First-principles data

With HSE06, we obtain for rhombohedral Cu₄KAs₂ (R-3m) (r2SCAN-relaxed structure) a product ρλ of resistivity and mean free path (constant mean free path, along a) of 14.7 ×10⁻¹⁶ Ω m², a product ρλ of resistivity and mean free path (constant mean free path, along c) of 3920 ×10⁻¹⁶ Ω m² and a product ρλ of resistivity and mean free path (constant mean free path, from the conductivity's mean over directions) of 22.1 ×10⁻¹⁶ Ω m². With HSE06, we obtain for Mo at an interstitial site (Moᵢ) in alpha-aluminum fluoride (each chemical potential set to the energy per atom of the pure element) (remark: a lower state may be missing; a hybrid suits this metal reservoir poorly; not checked against measurements) a formation energy with Fermi level in mid gap of 6.06 eV, a most stable charge with Fermi level in mid gap of 2 e, a formation energy with Fermi level at valence band top (charge +4) of -9.59 eV, a formation energy with Fermi level at valence band top (charge +3) of -8.67 eV, a formation energy with Fermi level at valence band top (charge +2) of -4.48 eV and a formation energy with Fermi level at valence band top (charge +1) of 1.86 eV. Calculations on the aqueous equilibrium [Ni(C2H7O7P2)(H2O)5]⁺ ⇌ [Ni(C2H6O7P2)(H2O)4] + H2O + H⁺ (ligand, in any protonation state: 1-hydroxyethane-1,1-diphosphonate) with ωB97M-V/C-PCM//B3LYP-D4 with no outer waters and a literature proton hydration energy (remark: the same calculation in ωB97M-V/SMD missed its lab check) yield a pKa at 25 °C of -7.9. Calculations on Ta(HI)NI₂ on N-terminated ε-TaN(10-11) with rev-vdW-DF2 (remark: some starts fell apart, so it may be short-lived) yield a shortest bond from adsorbate Ta to surface N of 2.02 Å, a shortest bond from adsorbate Ta to surface Ta of 2.92 Å, a shortest bond from adsorbate I to surface Ta of 2.86 Å, a shortest bond from adsorbate N to surface Ta of 2.10 Å, a longest Ta-I bond length within the adsorbate of 2.95 Å and a I-H bond length within the adsorbate of 1.67 Å. Calculations on clean Si-Co-Si trilayer-terminated CoSi₂(111) with adsorbed F₂ (coverage 0.91 per nm², reacted: split into 2 × F (on Si), 1 F-F bond opened) with vdW-DF2 (remark: not checked against measurements) yield a reactive adsorption energy from the gas (negative if exothermic) of -7.46 eV. With ωB97X-D3(BJ), we obtain for gaseous Mo(SiCl3)Cl4 a dipole moment of 1.46 D. Calculations on wurtzite AlN doped with 8.33% Y on the cation sites ((0001) film, -1% biaxial strain, one Al₄₄Y₄N₄₈ SQS, single-domain) with r2SCAN (remark: the same calculation in r2SCAN+rVV10 missed its lab check) yield a piezoelectric constant d33,f of a clamped film (along its normal) of 4.20 pm/V. With B2GP-PLYP-D3(BJ)//ωB97X-D3(BJ), we obtain for the gas-phase dissociation CoMe(CO) → CoMe + CO (remark: not checked against measurements; spin-contaminated; an electronic state is unsure) a bond dissociation energy at 0 K of 2.26 eV. With r2SCAN+rVV10, we obtain for a free-standing HfO₂ slab (parent phase: antipolar orthorhombic Pbca, orientation: (010), cation layers: 6) (Miller indices referred to a 10.0 × 5.2 × 5.0 Å cell, under +3% biaxial strain, clean surfaces) (remark: not checked against measurements) an in-plane stress along the cell's 5.19 Å edge (of the equally strained bulk crystal, positive if tensile) of 13.51 GPa, an in-plane stress perpendicular to the cell's 5.19 Å edge (of the equally strained bulk crystal, positive if tensile) of 12.53 GPa, an in-plane shear stress magnitude along the cell's 5.19 Å edge (of the equally strained bulk crystal) of 0.00 GPa, a surface stress along the cell's 5.19 Å edge (positive if tensile) of -6.07 N/m, a surface stress perpendicular to the cell's 5.19 Å edge (positive if tensile) of -3.96 N/m and a magnitude of the shear surface stress along the cell's 5.19 Å edge of 1.33 N/m. With LDA, we obtain for Gd-doped layered hexagonal AlN (16.7% of cation sites, layers held flat) (fully relaxed Al₄₀Gd₈N₄₈ supercell, one special quasi-random structure) (remark: not checked against measurements) a lattice constant a of 3.403 Å and a lattice constant c of 4.319 Å. Calculations on P-3m1 Pt2Al3(01-12) with one adsorbed Cl atom per cell (151 Å² surface supercell) with r2SCAN + Boltzmann transport (remark: this method missed its lab check on pure metals) yield a diffuseness 1 - p of electron scattering (share of drift momentum lost, 0 if specular) of 0.553, an added resistivity times thickness per surface of a thick film (averaged over current directions) of 15.97 μΩ cm nm, an added resistivity times thickness per surface of a thick film (current along [2-1-10]) of 4.33 μΩ cm nm, an added resistivity times thickness per surface of a thick film (current along [01-1-1]) of 27.77 μΩ cm nm, a diffuse-scattering cross-section per defect of 5.3 Å² and a rise in resistivity times thickness over the clean surface's, scaled to one defect per nm² of 1.52 μΩ cm nm. With transition-state theory on HSE06-D3(BJ)//r2SCAN+rVV10, we obtain for the reaction MoCl5 → MoCl4* + Cl* on hydroxylated monoclinic ZrO₂(-111) with 4.5 bridging OH nm⁻² (1.33 nm² supercell, gas pressure 10 Pa) (remark: r2SCAN+rVV10 missed its lab check on sticking probabilities; an unconfirmed saddle; other bonds change too; the saddle may be that of another motion; with estimated vibrations) a log10 of the reverse rate constant in s⁻¹ (250 °C) of 6.1. With r2SCAN, we obtain for migration of the Au interstitial in monoclinic gallium oxide (path: the lowest for long-range travel along one line, charge +1) (remark: not checked against measurements) a migration barrier of 0.70 eV, a migration volume (positive if pressure raises the barrier) of 0.3 Å³, a slope of the migration barrier with tensile biaxial strain in the (001) plane of 18 meV/% and a slope of the migration barrier with tensile strain under uniaxial stress along [100] of -21 meV/%. With LDA, we obtain for non-centrosymmetric orthorhombic HfO₂ (Pca2_1) with a cation-site Al fraction of 12.5%, a compensating O-site vacancy fraction of 3.12% and the dopants filling neighbouring cation sheets one at a time perpendicular to the a direction (supercell of Hf₂₈Al₄O₆₂, σ_ij = 0 for all components) (remark: not checked against measurements) a mean optical permittivity of 4.88. With optB88-vdW//rev-vdW-DF2, we obtain for SiH₂Cl* on Si-terminated t-MoSi₂(112) (remark: the same calculation in rev-vdW-DF2 missed its lab check; some starts fell apart, so it may be short-lived) a formation energy (against SiH4(g), HCl(g) and H2(g)) of -1.73 eV. With ωB97M-V//ωB97X-D3(BJ), we obtain for the gas-phase dissociative electron attachment e⁻ + ZnEt2 → ZnEt + C2H5⁻ (remark: not checked against measurements) a thermochemical threshold energy at 0 K of 3.05 eV. Calculations on the step in which adsorbed CH₃C(CH)C(CH₂)CH₃ and adsorbed O react to give adsorbed CH₃C(C)C(CH₂)CH₃ and adsorbed OH on Ru(10-15) with harmonic transition-state theory on optB88-vdW//rev-vdW-DF2 (remark: the same calculation in rev-vdW-DF2 missed its lab check on barriers) yield a log10 of the forward rate constant in s⁻¹ (200 °C, per site at unit coverages) of 2.6, a log10 of the forward rate constant in s⁻¹ (300 °C, per site at unit coverages) of 4.4, a log10 of the forward rate constant in s⁻¹ (400 °C, per site at unit coverages) of 5.7 and a log10 of the backward rate constant in s⁻¹ (300 °C, per site at unit coverages) of 1.1. With r2SCAN with semicore states, we obtain for an In atom (bonded to 6 O at 2.09 to 2.33 Å) in amorphous oxide of In and Ga in the atomic ratio 3:1 (quenched, defect-free, sample ID 1) (remark: such values missed their lab check, which had only other elements; a learned potential made the glass; the sign means little, as η is near 1) a quadrupole coupling C_Q of ¹¹⁵In of 245 MHz. Calculations on a Cl atom (bonded to Si, and to Zn of the surface; accepting an H bond from O) of intact adsorbed SiCl4 on amorphous InGaZnO₄ with 6.9 OH groups/nm² (θ = 0.86 nm⁻²) with r2SCAN ΔSCF on r2SCAN+rVV10 geometries (remark: not checked against measurements; one small patch, and a learned potential made the glass; the surface is metastable, as it has a lower form; at best metastable, as a reacted form is lower) yield a core-level Cl 2p3/2 binding-energy shift (relative to Cl bonded to Si in gaseous SiCl4) of -3.17 eV, an initial-state part of the Cl 2p3/2 shift (relative to Cl bonded to Si in gaseous SiCl4) of -1.47 eV and a final-state (screening) part of the Cl 2p3/2 shift (relative to Cl bonded to Si in gaseous SiCl4) of -1.70 eV. Calculations on Ru/h-BN free-standing monolayer with a pentagon-heptagon grain boundary, tilt angle 21.8°, homoelemental B-B bonds (one Ru atom) (at the top of the penetration barrier) with r2SCAN+rVV10 yield a height above the sheet's mid-plane of 0.50 Å, a Bader charge of Ru of 0.03 e, a Hirshfeld moment of Ru of 0.00 μB, a net spin moment of 0 μB, a shortest Ru-B distance of 1.91 Å and a shortest Ru-N distance of 1.92 Å. With r2SCAN, we obtain for an O atom (bonded to 3 In and 1 Zn; 2.80 Å from the defect) at an O vacancy holding one H (charge +1; as H on metal; the missing O was bonded to 1 In and 3 Zn; nearest metals Zn at 2.0 Å, In at 2.1 Å, Zn at 2.4 Å, Zn at 2.5 Å and Zn at 3.4 Å) in amorphous In-Ga-Zn oxide (In:Ga:Zn = 3:1:2) (remark: such values missed their lab check; a learned potential made the glass) a quadrupole coupling C_Q of ¹⁷O of -2.95 MHz and a field-gradient asymmetry η of 0.69. With RPBE on r2SCAN geometries, we obtain for cobalt on a scandium site at an antiphase domain boundary lying on (111) in cubic Al₃Sc (scandium trialuminide) (Pm-3m) (1/2[1-10] translation across the fault plane) (remark: not checked against measurements; the reference site may not be converged; a lower structure may be missing; this method finds another magnetic state) a segregation energy (on the site nearest the fault plane, negative if bound) of -0.456 eV. Calculations on aqueous [Zr(CHO2)(OH)3(H2O)2] (distorted octahedral, singlet, ligand bound by 1 carboxyl O; ligand, in any protonation state: formate) with ωB97M-V/SMD//B3LYP-D4 with no outer waters yield an intrinsic atomic orbital charge on Zr of 1.72 e, an intrinsic atomic orbital charge on the CHO2 ligand of -0.61 e, a mean intrinsic atomic orbital charge per water ligand of 0.13 e, a mean intrinsic atomic orbital charge per hydroxide ligand of -0.46 e and an intrinsic atomic orbital charge on the most positive H of 0.437 e. Calculations on a free-standing α-Al₂O₃(0001) thin film (corundum, R-3c, 4 cation layers) (indices based on a 4.8 × 4.8 × 13.0 Å unit cell, bare surfaces) with one-shot HSE06 on r2SCAN+rVV10 orbitals and geometries (remark: this method missed its lab check; the k-mesh can miss a band edge) yield an ionisation energy (from the bulk band edge, mean of both faces) of 7.46 eV. With RPBE//rev-vdW-DF2, we obtain for the reaction Nb(CH3O)5(g) + 2 SiH3CH3(g) → NbSi2(s) + 5 HCHO(g) + 9/2 H2(g) + 2 CH4(g) (remark: this method missed its lab check, putting depositions too far uphill) an electronic reaction energy of 5.83 eV, a reaction free energy with each gas at 1 bar (200 °C) of -0.19 eV, a reaction free energy with each gas at 1 bar (300 °C) of -1.24 eV and a reaction free energy with each gas at 1 bar (400 °C) of -2.29 eV. With optB88-vdW//r2SCAN+rVV10, we obtain for the reaction TaCl5 → TaCl4* + Cl* at a full inhibitor layer of (dimethylamino)trimethylsilane (bound by SiMe3(NMe2) → SiC5H14N* + ½ H2; 2.0 per nm²), less one molecule per cell, on bare W(110) (1.48 nm² cell) (remark: not checked against measurements) a transition-state energy (relative to the separated reactants) of -3.81 eV, an activation barrier (from the adsorbed state) of 0.81 eV and a reaction energy (from the separated reactants to the adsorbed products) of -4.92 eV. Calculations on orthorhombic RhLa (Cmcm) (crystal structure from r2SCAN, cell edges a, c, b in order of increasing length) with LAK yield a product ρλ of resistivity and mean free path (constant mean free path, along a) of 29.3 ×10⁻¹⁶ Ω m², a product ρλ of resistivity and mean free path (constant mean free path, along b) of 40.7 ×10⁻¹⁶ Ω m², a product ρλ of resistivity and mean free path (constant mean free path, along c) of 22.7 ×10⁻¹⁶ Ω m² and a product ρλ of resistivity and mean free path (constant mean free path, from the conductivity's mean over directions) of 29.2 ×10⁻¹⁶ Ω m². Calculations on splitting of chemisorbed CH₃ into adsorbed CH₂ and a hydrogen adatom on Si-terminated Mo₃Si(110) with optB88-vdW//rev-vdW-DF2 (remark: the same calculation in rev-vdW-DF2 missed its lab check) yield an activation barrier from the adsorbed reactant of 0.94 eV. With optB88-vdW//rev-vdW-DF2, we obtain for the elementary step AlF₃* → AlF₂* + F* on the Al-terminated (110) surface of γ-TiAl (remark: the same calculation in rev-vdW-DF2 missed its lab check) an activation barrier from the adsorbed reactant of 0.72 eV and an energy of the transition state relative to the gas-phase reactant of -1.49 eV. With scalar-relativistic Hartree-Fock, we obtain for an isolated pair of neutral Ge and Rh atoms (lowest electronic state found, spin-unrestricted) (remark: unlike r2SCAN's) a net number of unpaired spins (0.6 Å apart) of 3, a net number of unpaired spins (0.7 Å apart) of 3, a net number of unpaired spins (0.8 Å apart) of 3 and a net number of unpaired spins (1.1 Å apart) of 3. With ωB97M(2)//PBE0-D3(BJ), we obtain for the gas-phase reaction SiH2(NHtBu)2 → SiH(NHtBu)2 + H a bond dissociation enthalpy at 298 K of 394.7 kJ/mol. Calculations on the N vacancy in TiN(001)/a-HfO₂/TiN(001) with Δn_O = +5.2 nm⁻² (interface 1, first electrode layer from the oxide, 1 hafnium and 5 titanium neighbours, N = 8.6×10¹³ cm⁻²) with LAK (remark: one site in one model; the defect moves or rebonds away from this site; not checked against measurements) yield a formation energy at the electrode's Fermi level (against N2 molecules) of 1.46 eV.